First-principles data

| Crystal | Case | Theory | Ionization potential [eV] |
|---|---|---|---|
| half-Heusler LiMgN | (110) surface, d_slab = 5.3 Å | PBEsol | 3.99 |